hybrid DFT (HSE06) predicts that Sc on Zn's site in ZnTe in F-43m (remark: this method missed its lab check on levels) has a photoluminescence linewidth at 300 K for recombination of a valence-band hole with the defect in charge state 0 of 0.22 eV.
optB88-vdW//rev-vdW-DF2 gives the reaction WOF4(g) + H2(g) + 4/3 NH3(g) → W(s) + 2/3 N2(g) + H2O(g) + 4 HF(g) (remark: this method missed its lab check, putting depositions too far uphill) an E<sub>elec</sub>(products) − E<sub>elec</sub>(reactants) of 3.54 eV, a free energy of reaction, ΔG<sub>r</sub>, at 200 °C and a partial pressure of 1 bar for each gas of 1.99 eV, a free energy of reaction, ΔG<sub>r</sub>, at 300 °C and a partial pressure of 1 bar for each gas of 1.66 eV and a free energy of reaction, ΔG<sub>r</sub>, at 400 °C and a partial pressure of 1 bar for each gas of 1.33 eV.
ωB97X-D3(BJ) predicts that the post-reaction complex for the gas-phase ligand metathesis InF<sub>3</sub> + In(CH<sub>3</sub>)<sub>3</sub> → In(CH<sub>3</sub>)F<sub>2</sub> + In(CH<sub>3</sub>)<sub>2</sub>F (S = 0) has a d(In–F) for the bond formed by the reaction of 2.19 Å and an In-F Mayer bond order (bond formed by the reaction) of 0.32.
PBEsol on HSE06 geometries predicts that a nearest-neighbor Cu<sub>Zn</sub>–Na<sub>Zn</sub> pair in zinc monoxide (ZnO) (charge 0, spin 1, about Cs symmetry, nucleus: O with 1 Cu at 1.84 Å, 2 Zn at 1.97 Å and 1 Na at 2.25 Å, 1.84 Å from the atom with the most spin) (remark: the sign means little, as η is near 1) has an e²qQ/h for ¹⁷O of -3.14 MHz.